Calculated properties

Calculations on In substituting for Zn in As2 Au1 La1 Zn1 [P3m1] (1 in every 9 substituted) with DFT (r2SCAN) yield a unit-cell edge length a of 4.370 Å, a unit cell dimension c of 6.980 Å, a ⟨d⟩ from the doped site to its 4 NNs of 2.732 Å and a relative change in volume per atom of 1.170 %. With DFT (PBEsol), we obtain for a (100) film of Sr2RhCuO6 (about 10 Å thick, with C for the outermost O) a work function φ of 5.02 eV. Calculations on Cl1 Eu1 O3 Se1 [Pnma] with DFT (PBEsol) yield a formation energy of -1.82 eV/atom. With DD-RSH-CAM, we obtain for Au substituting for Be in beta-BeO (1 in every 32 substituted) a calculated HOMO-LUMO energy gap ΔE<sub>HL</sub> of 4.620 eV, a net spin magnetic moment per cell of 1 μB and a highest spin magnetic moment among all atomic sites of 0.547 μB. Calculations on neutral Ni on the Fe site (next to 5 Co, 6 Fe and 1 Ni) in Co4 Fe3 Mn2 Ni3 [Cm] (36-atom supercell) with DFT (PBEsol) (remark: doubtful) yield a density of states within about 0.4 eV of the Fermi energy of 1.340 states/eV per atom, a spin polarisation near the Fermi level of -14.29 %, a net spin magnetic moment per cell of 37.05 μB and a highest spin magnetic moment among all atomic sites of 2.393 μB. Calculations on Mo1 Ti1(010) [Pmmn] (4.7-Å-thick slab) with DFT (PBEsol) yield a surface formation energy of 2.70 J m⁻². Calculations on Se8 Sn2 Ta1 V1 [P-1] with r²SCAN+D3(BJ) yield a mean V–neighbor distance (6 nearest neighbors) of 2.575 Å. With mBEEF, we obtain for Ag3 Pd1 Sn2 Zr2 [Pn-3m] a formation energy of -0.30 eV/atom. With DFT (r2SCAN), we obtain for Mg3 Rh4 V1(10-10) [R-3m] (6.2-Å-thick slab) a surface formation energy of 2.04 J m⁻². With vdW-DF3-opt1, we obtain for a neutral Zr vacancy defect in In2 Ir3 Zr2 [R-3m] (28-atom supercell) a density of states within about 0.4 eV of the Fermi energy of 0.434 states/eV per atom. With DFT-LDA, we obtain for a neutral Sb vacancy defect in Cu2 O4 S2 Sb2 Y1 [I4/mmm] (44-atom supercell, elemental reference states) (remark: doubtful: it includes the strain energy of another functional's geometry) a ΔE<sub>f</sub> of 4.19 eV. Calculations on a two-dimensional (2D) nanosheet of Cl2 Ti1 [C2/m] (2-layer-thick film) with HSE06+D3 yield an IP of 5.14 eV.